DFT results

| crystal | symmetry | case | functional | result | experimental value |
|---|---|---|---|---|---|
| PbSiO3 | Pm-3m | -1.5% biaxial strain in the (001) plane | PBEsol | one-third of the trace of the high-frequency dielectric tensor 6.046; zero-frequency electronic refractive index (directional average) 2.459; optical birefringence (extraordinary minus ordinary) -0.017 | unstrained PbSiO3 (alamosite, P2/c): size of the birefringence = 0.021 (single crystal, at 589 nm); unstrained PbSiO3 (monoclinic): refractive index = 1.961 (at 589 nm, anisotropic crystal) |
| YIrNiP2 | I-4m2 | - | PBEsol+DMFT | calculated E_g 0.0 eV | - |
| CaH2CdO2Cl2 | P3m1 | - | r²SCAN+D4 | static relative permittivity 7 | - |
| ordered In0.25Al0.75As0.25Sb0.75 | R3m | - | HSE06 | calculated E_g 1.1 eV | - |
| Cd5ZnS3Se3 | R3 | - | PBEsol | m_e* 0.09 m0 | - |
| Cu6As2O6SeS | R3 | - | PBEsol | density of states within about 0.4 eV of the Fermi energy 0.375 states/eV per atom | - |
| Ni4AlGe3 | Im-3m | - | r2SCAN | density of states within about 0.4 eV of the Fermi energy 0.377 states/eV per atom; max. Γ phonon freq. (computed cell) 290.4 cm-1; E_mix (ref. NiAl and NiGe, both Pm-3m) 0.414 meV per atom | - |
| NbWSi | Fmmm | fixed HfWSi cell | PBEsol | electron-phonon coupling constant λ 0.860; electron mean free path at 300 K 2.134 nm | - |